DFT results

1. SrAgAs in P6₃/mmc, start: HSE06: GW (G₀W₀@HSE06) calculated bandgap energy 0.38 eV
2. BiI3-type erbium(III) iodide: optB86b-vdW (remark: 4f levels left out) calculated bandgap energy 2.75 eV